| Formula | Space group | Theory | Remark | Total-energy difference E − E_P41212 [meV atom⁻¹] |
|---|---|---|---|---|
| germanium diselenide | Pa-3 | PET-MAD-S 1.6 (machine-learned potential) | doubtful: it includes the strain energy of another functional's geometry | 216.0 |
| high quartz (silicon dioxide) | - | rigid-ion Morse (force field) | - | -46.20 |